First-principles data

Task: estimate the SevenNet-l3i5 (machine-learned potential) result for Ti3AlN in Pm-3m (uniaxial ε_[110] = +3%, ε⊥ = 0).
Answer: E_strained − E_unstrained 9.188 meV atom⁻¹ and σ (uniaxial, tension positive) 6.643 GPa

Task: estimate the r²SCAN+D4 result for zinc-blende InAs in F-43m (under biaxial strain of +2% in the (001) plane, other dimensions fixed).
Answer: E_strained − E_unstrained 8.235 meV atom⁻¹ and average in-plane stress (tensile positive) 2.330 GPa

Task: estimate the PET-MAD-S 1.6+D3(BJ) (machine-learned potential) result for GeS2 in P42/nmc (-4.5% biaxial strain in the (001) plane).
Answer: E_strained − E_unstrained 39.39 meV atom⁻¹ and average in-plane stress (tensile positive) -6.690 GPa

Q: What does PET-OMat-S (machine-learned potential) give for CaCu3Ti4O12 in Im-3 (under biaxial strain of +1.5% in the (111) plane, other dimensions fixed)?
A: The E_strained − E_unstrained is 6.547 meV atom⁻¹ and the average in-plane stress (tensile positive) is 6.497 GPa.

Q: What does PBEsol give for Pb2SnTiO6 in P4mm (biaxially strained by +2% in the (001) plane)?
A: The E_strained − E_unstrained is 7.752 meV atom⁻¹ and the average in-plane stress (tensile positive) is 4.686 GPa.

Q: What does PBE give for In2AsSb in P-4m2 (biaxially strained by -1.5% in the (100) plane)?
A: The E_strained − E_unstrained is 3.851 meV atom⁻¹ and the average in-plane stress (tensile positive) is -1.276 GPa.

Q: What does r2SCAN give for Al2O3 in R3m (biaxially strained by +1.5% in the (0001) plane)?
A: The E_strained − E_unstrained is 7.210 meV atom⁻¹ and the average in-plane stress (tensile positive) is 8.265 GPa.

Q: What does PBEsol give for cubic LaAlO3 (uniaxially strained by +3% along [111])?
A: The E_strained − E_unstrained is 10.59 meV atom⁻¹ and the σ (uniaxial, tension positive) is 10.62 GPa.

Task: estimate the r²SCAN+rVV10 result for Cu4Zn4AsP3 in P-43m (under biaxial strain of +3% in the (001) plane, other dimensions fixed) (remark: doubtful).
Answer: E_strained − E_unstrained 17.10 meV atom⁻¹

Task: estimate the PET-OMat-S+D3(BJ) (machine-learned potential) result for Ta2NbAsO10 in Amm2 (biaxially strained by +3% in the (001) plane).
Answer: E_strained − E_unstrained 14.85 meV atom⁻¹ and average in-plane stress (tensile positive) 4.793 GPa

Task: estimate the LDA result for Al3AsSb2 in Imm2 (under biaxial strain of +2.4% in the (001) plane, other dimensions fixed).
Answer: E_strained − E_unstrained 12.21 meV atom⁻¹ and average in-plane stress (tensile positive) 2.983 GPa

Q: What does CHGNet 0.3.0 (machine-learned potential) give for zinc-blende SiC (biaxially strained by -2% in the (111) plane)?
A: The E_strained − E_unstrained is 8.924 meV atom⁻¹ and the average in-plane stress (tensile positive) is -7.788 GPa.

Q: What does Stillinger-Weber (force field) give for Zn7Se2Te5 in R3m (-0.8% biaxial strain in the (0001) plane)?
A: The E_strained − E_unstrained is 1.371 meV atom⁻¹ and the average in-plane stress (tensile positive) is -1.065 GPa.

Task: estimate the r²SCAN+D3(BJ) result for WSSe in P-6m2 (+0.8% biaxial strain in the (0001) plane).
Answer: E_strained − E_unstrained 2.078 meV atom⁻¹ and average in-plane stress (tensile positive) 2.144 GPa

Q: What does PET-OMat-S (machine-learned potential) give for HfZrMo2N4 in P-6m2 (biaxially strained by +2% in the (0001) plane)?
A: The E_strained − E_unstrained is 14.93 meV atom⁻¹ and the average in-plane stress (tensile positive) is 10.50 GPa.

Task: estimate the PBEsol result for Sc3InN4 in P4/mmm (uniaxially strained by +2% along [100]).
Answer: E_strained − E_unstrained 4.899 meV atom⁻¹ and σ (uniaxial, tension positive) 6.852 GPa

Q: What does PET-MAD-S 1.6+D3(BJ) (machine-learned potential) give for Cs2LiInCl6 in P4/mmm (uniaxially strained by +3.6% along [110])?
A: The E_strained − E_unstrained is 4.487 meV atom⁻¹ and the σ (uniaxial, tension positive) is 1.412 GPa.

Q: What does MACE-MPA-0 (machine-learned potential) give for zinc-blende CdSe in F-43m (uniaxially strained by -0.5% along [110])?
A: The E_strained − E_unstrained is 0.084 meV atom⁻¹ and the σ (uniaxial, tension positive) is -0.173 GPa.

Task: estimate the PBE result for CoNiCu in P3m1 (uniaxial ε_[11-20] = -2.4%, ε⊥ = 0) (remark: doubtful).
Answer: E_strained − E_unstrained 6.919 meV atom⁻¹

Task: estimate the LDA result for B1 InN (strained +0.75% in shear between [110] and [001]).
Answer: E_strained − E_unstrained 0.271 meV atom⁻¹ and shear stress component 0.966 GPa

Task: estimate the PBEsol result for Hf2SnSiO8 in I-4m2 (biaxially strained by -1.5% in the (110) plane).
Answer: E_strained − E_unstrained 5.185 meV atom⁻¹ and average in-plane stress (tensile positive) -4.560 GPa

Task: estimate the PBEsol result for antiperovskite Ca3SnO in Pm-3m (strained +1.2% in shear between [001] and [110]).
Answer: E_strained − E_unstrained 0.533 meV atom⁻¹ and shear stress component 0.651 GPa

Q: What does PET-MAD-S 1.6 (machine-learned potential) give for WRu3O8 in P2/m (biaxially strained by +3% in the (001) plane)?
A: The E_strained − E_unstrained is 12.38 meV atom⁻¹ and the average in-plane stress (tensile positive) is 6.507 GPa.

Task: estimate the MEAM (force field) result for Fe2Co in R32 (-1.5% biaxial strain in the (0001) plane).
Answer: E_strained − E_unstrained 5.918 meV atom⁻¹ and average in-plane stress (tensile positive) -5.714 GPa

Task: estimate the PBEsol result for GeSiO4 in P-421m (+2.4% biaxial strain in the (100) plane, other dimensions held) (remark: doubtful).
Answer: E_strained − E_unstrained 19.54 meV atom⁻¹

Q: What does PBE give for a sheet of CdF2 (uniaxially strained by +3.2% along a shortest lattice vector, transverse dimensions unchanged)?
A: The E_strained − E_unstrained is 4.060 meV atom⁻¹ and the σ2D (uniaxial, tensile positive) is 1.280 N/m.

Q: What does PET-OMAD-S (machine-learned potential) give for Ti4NbN5 in C2/m (uniaxially strained by -2% along [100])?
A: The E_strained − E_unstrained is 3.646 meV atom⁻¹ and the σ (uniaxial, tension positive) is -5.995 GPa.

Task: estimate the GFN1-xTB (tight binding) result for SiGe in Cm (uniaxially strained by -3% along [100]).
Answer: E_strained − E_unstrained 6.455 meV atom⁻¹ and σ (uniaxial, tension positive) -2.939 GPa

Q: What does MACE-MPA-0 (machine-learned potential) give for Na2TaNbO6 in Amm2 (+2.4% uniaxial strain along [010])?
A: The E_strained − E_unstrained is 3.950 meV atom⁻¹ and the σ (uniaxial, tension positive) is 3.994 GPa.

Q: What does PET-OMAD-S (machine-learned potential) give for Ge2Bi2Te5 in Cm (biaxially strained by -2% in the (010) plane)?
A: The E_strained − E_unstrained is 6.405 meV atom⁻¹ and the average in-plane stress (tensile positive) is -1.755 GPa.

Task: estimate the GFN1-xTB (tight binding) result for brookite TiO2 in Pbca (-3% uniaxial strain along [010]).
Answer: E_strained − E_unstrained 5.028 meV atom⁻¹ and σ (uniaxial, tension positive) -5.502 GPa

Q: What does PBE+D3(BJ) give for ZrGeTe4 in Cmc2_1 (strained +2.25% in shear between [100] and [001])?
A: The E_strained − E_unstrained is 0.915 meV atom⁻¹ and the shear stress component is 0.465 GPa.